Ir3Ge2 in Cmcm by DFT (r2SCAN) => signed spin polarisation of the current (majority +, minority −) 0.00 %, smallest principal plasma frequency 2.06 eV, ħω_p (largest principal component) 5.47 eV, ρλ 21.0 10⁻¹⁶ Ω m², resistivity–mean free path product along the most favorable axis 10.1 10⁻¹⁶ Ω m², resistivity × electron MFP, worst axis 50.7 10⁻¹⁶ Ω m²
WO(P₂O₇) in C2/m by r2SCAN+rVV10 => bulk modulus B 65 GPa
Mg14AlSb in P-6m2, (0001) surface by DFT (r2SCAN) => surface formation energy 0.50 J m⁻²
FeCo₆Ga₅(010) in Cmmm by DFT (r2SCAN) => work function φ 4.75 eV